Simulation summary

Formula  Space group  Case  Theory  Remark  Result
Pt  Fm-3m  kink in the B step (close-packed, with a triangular microfacet) on the (111) surface, unreconstructed, from the vicinal (13 15 7) surface with kinks 9.7 Å apart and terraces 8.0 Å wide  r2SCAN+rVV10 on rescaled PBEsol geometries  this method missed its lab check; not converged with the slab's thickness or the k-mesh  energy cost of forming a single kink 310 meV; estimated mean separation of thermally excited kinks (25 °C, independent-kink approximation) 24000 nm; estimated mean separation of thermally excited kinks (200 °C, independent-kink approximation) 270 nm; estimated mean separation of thermally excited kinks (400 °C, independent-kink approximation) 29 nm
monoclinic ZrO2  P21/c  Mo on Zr's site, charge 0, spin 1, about C1 symmetry, nucleus: Zr with 7 O at 2.06 to 2.26 Å, 3.45 Å from the atom with the most spin  DD-PBE0 on HSE06 geometries  hardly checked against measurements for such a metal; the isotropic part lacks core polarization  ⁹¹Zr dipolar hyperfine term T (A∥ = a_iso + 2T) -0.39 MHz
B interstitial near the SiO2/Si(001) interface (model 2)  -  0.6 Å into the Si from interface 1, bonded to 2 O + 1 Si at charge +1, bonded to 2 O + 1 Si at charge -1, Fermi level at the VBM of Si, against α-rhombohedral B  HISS  one site in one model; includes a wider rearrangement of the stack; not converged with the cell's size; not checked against measurements  ΔEf, charge state +1 0.79 eV; ΔEf, charge state 0 1.24 eV; ΔEf, charge state -1 2.72 eV
ordered inverse spinel SnZn2O4  P4_122, #91  Ba_Zn, 4c Wyckoff site, 4 O neighbors, mean distance 1.99 Å  hybrid DFT (HSE06)  a charge may not be stable; the host's gap may be too narrow  E(+/2+) - E_VBM 0.09 eV; E_CBM - E(+/2+) 3.22 eV; E(0/+) - E_VBM 0.19 eV; E_CBM - E(0/+) 3.12 eV